* RbYTe2 (P63/mmc), electrons: HSE06 + SOC Seebeck coefficient at 600 K (doping 1e+18 per cm³) -618 μV/K, Seebeck coefficient at 600 K (doping 1e+19 per cm³) -420 μV/K, Seebeck coefficient at 600 K (doping 1e+20 per cm³) -228 μV/K, Seebeck coefficient at 600 K (doping 1e+21 per cm³) -83 μV/K
* bismuth gallium oxide (Bi$_3$GaO$_6$) (Cmc2$_1$), n-type conduction: HSE06 + SOC Seebeck coefficient at 600 K (doping 1e+18 per cm³) -626 μV/K, Seebeck coefficient at 600 K (doping 1e+19 per cm³) -429 μV/K, Seebeck coefficient at 600 K (doping 1e+20 per cm³) -238 μV/K, Seebeck coefficient at 600 K (doping 1e+21 per cm³) -80 μV/K
* AsTeSe (C2/m), n-type conduction: HSE06 + SOC Seebeck coefficient at 600 K (doping 1e+18 per cm³) -473 μV/K, Seebeck coefficient at 600 K (doping 1e+19 per cm³) -360 μV/K, Seebeck coefficient at 600 K (doping 1e+20 per cm³) -212 μV/K, Seebeck coefficient at 600 K (doping 1e+21 per cm³) -91 μV/K
* Ag$_6$GeO$_8$S (I4$_1$/amd), n-type conduction: HSE06 + SOC Seebeck coefficient at 600 K (doping 1e+18 per cm³) -516 μV/K, Seebeck coefficient at 600 K (doping 1e+19 per cm³) -321 μV/K, Seebeck coefficient at 600 K (doping 1e+20 per cm³) -141 μV/K
* NO$_3$Br (bromine nitrate) (P2$_1$2$_1$2$_1$), n-type conduction: HSE06 + SOC Seebeck coefficient at 600 K (doping 1e+18 per cm³) -736 μV/K, Seebeck coefficient at 600 K (doping 1e+19 per cm³) -538 μV/K, Seebeck coefficient at 600 K (doping 1e+20 per cm³) -342 μV/K, Seebeck coefficient at 600 K (doping 1e+21 per cm³) -159 μV/K
* indium aluminum oxide (InAlO$_3$) (R$\bar{3}$), n-type conduction: r²SCAN + SOC Seebeck coefficient at 600 K (doping 1e+18 per cm³) -432 μV/K, Seebeck coefficient at 600 K (doping 1e+19 per cm³) -240 μV/K, Seebeck coefficient at 600 K (doping 1e+20 per cm³) -85 μV/K
* Mg4CdTe5 (P3m1), electrons: r²SCAN + SOC Seebeck coefficient at 600 K (doping 1e+18 per cm³) -364 μV/K, Seebeck coefficient at 600 K (doping 1e+19 per cm³) -168 μV/K, Seebeck coefficient at 600 K (doping 1e+20 per cm³) -49 μV/K
* β-As2Te3 (R-3m), holes: HSE06 + SOC Seebeck coefficient at 600 K (doping 1e+18 per cm³) 118 μV/K, Seebeck coefficient at 600 K (doping 1e+19 per cm³) 354 μV/K, Seebeck coefficient at 600 K (doping 1e+20 per cm³) 194 μV/K, Seebeck coefficient at 600 K (doping 1e+21 per cm³) 84 μV/K
* filled skutterudite CeFe4P12 (Im-3), holes: r²SCAN + SOC (remark: The undoped crystal's own electrons and holes change the coefficient by 10 μV/K or more up to 10¹⁹ per cm³ at 600 K and up to 10²⁰ at 900 K, and the second set's often at heavier doping and lower temperature too. Those values hang on the gap, and on giving electrons and holes the same relaxation time. r2SCAN usually makes a gap too narrow) Seebeck coefficient at 600 K (doping 1e+18 per cm³) 423 μV/K, Seebeck coefficient at 600 K (doping 1e+19 per cm³) 381 μV/K, Seebeck coefficient at 600 K (doping 1e+20 per cm³) 222 μV/K, Seebeck coefficient at 600 K (doping 1e+21 per cm³) 69 μV/K
* PbZrO$_3$ (lead zirconate) (Amm2), valence-band holes: HSE06 + SOC Seebeck coefficient at 600 K (doping 1e+18 per cm³) 538 μV/K, Seebeck coefficient at 600 K (doping 1e+19 per cm³) 342 μV/K, Seebeck coefficient at 600 K (doping 1e+20 per cm³) 166 μV/K, Seebeck coefficient at 600 K (doping 1e+21 per cm³) 97 μV/K
* Cs2Te5 (Cmcm), holes: HSE06 + SOC Seebeck coefficient at 600 K (doping 1e+18 per cm³) 520 μV/K, Seebeck coefficient at 600 K (doping 1e+19 per cm³) 326 μV/K, Seebeck coefficient at 600 K (doping 1e+20 per cm³) 164 μV/K, Seebeck coefficient at 600 K (doping 1e+21 per cm³) 82 μV/K
* magnesium titanium oxide (Mg$_2$Ti$_3$O$_8$) (P6$_3$mc), n-type conduction: HSE06 + SOC Seebeck coefficient at 600 K (doping 1e+18 per cm³) -804 μV/K, Seebeck coefficient at 600 K (doping 1e+19 per cm³) -606 μV/K, Seebeck coefficient at 600 K (doping 1e+20 per cm³) -408 μV/K, Seebeck coefficient at 600 K (doping 1e+21 per cm³) -211 μV/K